Computed values

Compound	Space group	Theory	Remark	Result
CaLu$_{2}$S$_{4}$	Pnma, no. 62	DFT-r2SCAN	-	wavenumber of the most intense infrared band 201 cm^-1; infrared intensity I$_{IR}$ of the strongest IR-active phonon 876 km/mol; ΣI_IR 3306 km/mol; maximum polar LO phonon wavenumber 342 cm^-1
Hf$_{2}$ZrSe$_{6}$	C2/m, no. 12	r²SCAN + SOC	The undoped crystal's own electrons and holes change the coefficient by 10 μV/K or more up to 10¹⁸ per cm³ at 600 K and up to 10¹⁹ at 900 K, and the second set's often at heavier doping and lower temperature too. Those values hang on the gap, and on giving electrons and holes the same relaxation time. r2SCAN usually makes a gap too narrow. HSE06 gives these bands a gap of 0.77 eV	Seebeck coefficient S of the undoped material at 300 K 88 μV K⁻¹; Seebeck coefficient S of the undoped material at 600 K -6 μV K⁻¹; Seebeck coefficient S of the undoped material at 900 K -28 μV K⁻¹
Bi$_{2}$Sb$_{2}$S$_{3}$	R$\bar{3}$m, no. 166	r²SCAN+rVV10	without LO-TO splitting	highest optical phonon frequency at Γ 250 cm^-1
BaCrF$_{5}$	P2$_{1}$2$_{1}$2$_{1}$, no. 19	r²SCAN+U	-	largest phonon frequency in the Brillouin zone 635 cm^-1; highest Γ-point LO phonon wavenumber 635 cm^-1; phonon band centre 275 cm^-1; Debye temperature from the mean lattice vibrational frequency 527 K; width of the widest forbidden frequency range between phonon bands 69 cm^-1; vibrational zero-point energy 51.1 meV atom⁻¹